Calculated properties

According to DFT-PBEsol, the (100) facet of CaCo₂Sn₂ [I4/mmm] (8.3 Å thick film) has a surface energy of 1.08 J/m2.
According to DFT-HSE06, the (10-10) facet of Mg₃NiIn₃Ge₂ [P-62m] (18.8 Å thick film) (remark: doubtful: it includes the strain energy of another functional's geometry) has a surface energy of 0.61 J/m2.
According to DFT-HSE06, the (0001) facet of Mg₃YZn₃ [P6₃/m] (11.4 Å thick film) (remark: doubtful: it includes the strain energy of another functional's geometry) has a surface energy of 1.01 J/m2.
According to DFT-PBEsol, the (11-20) facet of LaScSe₂ [R-3m] (11.9 Å thick film) has a surface energy of 0.92 J/m2.